DFT results

formula; symmetry; theory; compression modulus [GPa]
Y₄Ru₃Zn; P4/mmm, #123; r2SCAN; 104
Mg6CoO8; Fm-3m; r²SCAN+U; 154
RbCeMnSe₃; Cmcm, #63; r²SCAN+rVV10; 25
Ta5Nb4; Fmmm; r2SCAN; 191
BaNd₂S₄; Pnma, #62; r²SCAN+rVV10; 46
Cr₄OF₁₁; P1, #1; r²SCAN+U; 51
KNaSi₂O₅; P2₁/c, #14; r2SCAN; 45
La₂RuPt₃Si₄; P4̄m2, #115; r2SCAN; 157
KYP₄O₁₂ (potassium yttrium polyphosphate); P2₁, #4; r2SCAN; 56
Mg₈InSn₄; Pm3̄m, #221; r2SCAN; 45
Ga2Al2As2O9; Pbam; r2SCAN; 116
Sr₂SnGe₂; P4/mbm, #127; r2SCAN; 43
ScCoGe; Pnma; r2SCAN; 116
Ba₄Ga₃Si; Pmm2, #25; r2SCAN; 25
AgNiSbS₃; P2₁2₁2₁, #19; r2SCAN; 32
Li₂AuGe; F4̄3m, #216; r2SCAN; 72